When O on N's site next to interstitial H in β-Si3N4 [P63/m] (on the N site with 3 Si neighbours at a mean 1.74 Å, net spin 0 μB at charge -2 and 1 μB at charge -3, in a metastable form at charge -2) is calculated with HSE06 (remark: it has rearranged away from the named sites; one charge is never the lowest (negative U); the pair isn't bound at some charges; from an extrapolated curve; such values missed their lab check), the ΔE_rel at q = -3, initial geometry q = -2 is 1.29 eV and the Huang–Rhys factor S for relaxation in charge state -3 from the geometry of charge state -2 is 29.
We ran r2SCAN on the boron-iron pair (B_{Si}–Fe_{i}) in c-Si (spin state with total moment 4 μB for defect charge +1 and 3 μB for defect charge 0) (remark: one charge would lose its carrier to a band; from an extrapolated curve; such values missed their lab check) and found that its ΔE_rel at q = +1, initial geometry q = 0 is 0.02 eV and its Huang–Rhys factor S for relaxation in charge state +1 from the geometry of charge state 0 is 1.2.